Computed values

[rSCAN] ordered Cu2MnSi0.5Ge0.5S4 in No. 6: hole effective mass (harmonic mean over directions) = 0.601 m0, largest on-site spin moment = 4.235 Bohr magnetons
[PBE] Be3ZnS2Te2 in No. 160: hole effective mass (harmonic mean over directions) = 0.352 m0, VRH shear modulus G = 41.02 GPa, polycrystalline Young's modulus (Hill) = 101.8 GPa, elastic modulus C11 = 124.1 GPa, elastic modulus C12 = 39.16 GPa
[PBEsol] ordered Ge2Sn0.5Si0.5N4 in No. 6 (remark: doubtful): hole effective mass (harmonic mean over directions) = 3.054 m0
[r2SCAN] ordered PbZr0.5Ti0.5O3 in No. 38: hole effective mass (harmonic mean over directions) = 0.576 m0
[PBE] AlInGaB3N3P3 in No. 143: hole effective mass (harmonic mean over directions) = 0.426 m0, frequency of the highest optical mode at Γ in the computed cell = 854.4 cm⁻¹, enthalpy of mixing ΔH_mix from the P31m end members Al2GaB3N3P3 and In2GaB3N3P3 = -7.527 meV/atom
[LDA] Hf2ZrS3Se3 in No. 8: hole effective mass (harmonic mean over directions) = 0.248 m0
[r2SCAN] ordered Mg0.5Cd0.5In2O4 in No. 216 (remark: doubtful): hole effective mass (harmonic mean over directions) = 9.150 m0
[PBE] SrPbHfTiO6 in No. 82 (remark: doubtful): hole effective mass (harmonic mean over directions) = 1.184 m0